compound  symmetry  theory  remark  surface energy [J m-2]
(0001) Al1 B4 Be1 surface  P6/mmm, No. 191  r2SCAN  perhaps lowered by a distortion  1.70